Calculated properties

| formula | system | functional | Wiberg bond index (WBI) for the Si-C bond to the departing group | intrinsic atomic orbital (IAO) charge on the Si center [e] | leaving-carbon IAO charge [e] | Si–O Wiberg index for the newly created bond |
|---|---|---|---|---|---|---|
| intermediate in the aqueous cleavage of the Si-C bond of SiF3-CH3 (a cluster model of a low-k organosilicate) by OH⁻ | 1 further explicit water, etchant at 1 mol/L, associative path; at this point: adduct | ωB97M-V/SMD//B3LYP-D4 | 0.76 | 1.92 | -0.94 | 0.68 |